NbNiSn [F-43m]
functional: DFT-r2SCAN
energy of formation: -0.2 eV per atom

monoclinic La6AsP3Se2 [C2]
functional: DFT-r2SCAN
density of states within about 0.4 eV of the Fermi level: 0.334 states/eV per atom

Ti3W5 [I-4m2]
functional: DFT-PBEsol
density of states within about 0.2 eV of the Fermi level: 1.064 states/eV per atom
shear modulus (Hill average): 71.45 GPa
Young's modulus (Hill average): 194.6 GPa
elastic constant C11: 329.2 GPa
elastic constant C12: 196.8 GPa
elastic constant C13: 180.0 GPa

monoclinic Cu2PbSTeSe [P21]
functional: DFT-PBEsol
energy of formation: -0.1 eV per atom

K2NiCl4 [P4/mmm], on the lattice of K2PtCl4
functional: HSEsol
computed band gap: 3.4 eV

cubic IrAg7 [Fm-3m]
functional: DFT-PBEsol
volume: 16 Å³ per atom

trigonal LiYAl4 [P-3m1]
functional: DFT-HSE06
remark: doubtful: it includes the strain energy of another functional's geometry
energy of formation: -0.3 eV per atom

gamma-Y2Si2O7
functional: DFT-r2SCAN
lattice constant a: 4.701 Å
lattice constant b: 10.85 Å
lattice constant c: 5.594 Å
density: 4.049 g/cm³
mean distance to the nearest neighbour: 1.740 Å
β of the conventional cell: 96.09 °
experiment: density 4.04 g/cm³ (γ, theoretical density)

tetragonal SrRhGa [P4/nmm]
functional: DFT (LDA)
elastic constant C33: 60.39 GPa
elastic constant C44: 24.81 GPa
Poisson's ratio (Hill average): 0.247
longitudinal speed of sound in a polycrystal: 3.782 km/s
transverse speed of sound in a polycrystal: 2.193 km/s
elastic Debye temperature: 257.8 K

CsSnGaF6 [P1], -3.6% uniaxial strain along [001], other dimensions held
functional: DFT-HSE06
remark: doubtful: this method may have relaxed the cell to another structure than the given one
computed band gap: 5.6 eV

Zn3HgSe4 [Amm2]
functional: DFT-PBEsol
highest zone-centre vibration of the computed cell: 223.1 cm⁻¹
energy of mixing from HgSe and ZnSe in the P42/mnm structure: 19.08 meV/atom

Mo3Cu [Cmmm]
functional: AM05
volume: 14 Å³ per atom

rhombohedral ordered Ge0.125Si0.875 [R3m], on the lattice of SnSi7
functional: vdW-DF2
computed smallest direct gap: 1.290 eV

L12 MnNi3 [Pm-3m]
functional: PBEsol+DMFT
largest lasting moment of a d shell in the paramagnet: 3.442 μB
largest instantaneous moment of a d shell: 3.622 μB

hexagonal La2Cu2SbP [P-6m2]
functional: AM05
computed band gap: 0.0 eV

monoclinic CaGaH5 [P21], +1% biaxial strain in the (001) plane
functional: DFT-r2SCAN
lowest optical phonon at the zone centre (negative if imaginary): 65.41 cm⁻¹

cubic RuAl2 [Fm-3m]
functional: DFT-r2SCAN
energy of formation: -0.4 eV per atom

hexagonal Ta2GaB [P63/mmc]
functional: DFT-PBEsol
bulk modulus: 189 GPa

PtNi2Ga [P4/mmm]
functional: DFT-HSE06
remark: without LO-TO splitting
top optical phonon: 238 cm⁻¹

orthorhombic Cu5Ga [Cmmm], +2% biaxial strain in the (001) plane, other dimensions held
functional: DFT-r2SCAN
remark: without LO-TO splitting
top optical phonon: 217 cm⁻¹

tetragonal BiSO [I4/mmm]
functional: DFT-r2SCAN
computed smallest direct gap: 1.197 eV

cubic ordered Sc0.75In0.25N [Pm-3m], at 2.5 GPa
functional: HSE12s
computed band gap: 1.5 eV

tetragonal ZnTi2Mo [P4/mmm]
functional: PET-OMat-S (machine-learned potential)
lowest optical phonon at the zone centre (negative if imaginary): 136.0 cm⁻¹

orthorhombic BeHg3S2Se2 [Fmm2], +2% biaxial strain in the (001) plane
functional: DFT-HSE06
lattice constant a: 8.306 Å
lattice constant b: 8.402 Å
lattice constant c: 11.14 Å
density: 7.114 g/cm³
mean distance to the nearest neighbour: 2.332 Å
shortest distance from Be to its first shell of neighbours: 2.108 Å